Ta3Pt (Pm-3n); DFT-PBEsol; atomic volume: 16.9 Å³ per atom
Mg2CdZn3O6 (P3m1); DFT (LDA); calculated lowest direct bandgap: 1.355 eV
Sr2Si3Al (P-6m2); DFT-r2SCAN; heat of formation: -0.42 eV atom⁻¹
TiNbAlC (P63mc); DFT-r2SCAN; heat of formation: -0.75 eV atom⁻¹